Calculated properties

[HSEsol] tetragonal Zr-Pt-Ag compound ZrPt2Ag (space group I4/mmm): cell volume per atom = 16 Å³ per atom
[r2SCAN+D3(BJ)] KAgF2 (space group P63/mmc), +1.5% biaxial strain in the (11-20) plane (remark: without LO-TO splitting): highest-frequency Γ mode without LO–TO splitting = 355 cm-1
[HISS] orthorhombic ZrSi2CGe2 (space group Imm2), -3% equibiaxial strain in (100): cell volume per atom = 18 Å³ per atom
[DD-r2SCANH] tetragonal YSi2TaSe8 (space group I-4m2): calculated band gap = 1.0 eV
[DFT-PBEsol] Zr4ZnSn (space group I422): electron-phonon resistivity at 300 K = 60 μΩ-cm
[GW (G0W0 from PBEsol)] fluorite-type CoSi2, shear strain of +6.75% between the [110] and [001] directions: calculated band gap = 0.0 eV
[SevenNet-0 (machine-learned potential)] HfMoGe (space group Pnma), +0.5% biaxial strain in the (010) plane: cell volume per atom = 17 Å³ per atom
[hybrid DFT (HSE06)] orthorhombic Zr-Zn-Al-In compound ZrZnAlIn (space group Pmmm): calculated band gap = 0.0 eV
[PBEsol+DMFT] trigonal Pd2Ga2Ge (palladium gallium germanide) (space group P-3m1): maximum PM-phase persistent d-shell moment = 0.013 μB, largest instantaneous d-shell moment m_inst = 0.750 μB, quasiparticle mass enhancement factor m*/mb = 1.011
[PET-MAD-S 1.6 (machine-learned potential)] Rb2Mg2H4ClF (space group I4/mmm): cell volume per atom = 16 Å³ per atom
[DFT (LDA)] cubic Ru-Cu-Al compound RuCuAl2 (space group Fm-3m): formation energy from the elements = -0.4 eV atom⁻¹
[DFT-PBEsol] cubic KLi2Sb (potassium lithium antimonide) (space group Fm-3m): lowest zone-center optical phonon frequency (negative if imaginary) = 124.2 cm-1, κl,avg (300 K) = 1.751 W/(m·K), average ε∞ = 8.282, isotropically averaged refractive index n(λ → ∞) = 2.878, linear birefringence (e-ray index minus o-ray index) = 0.000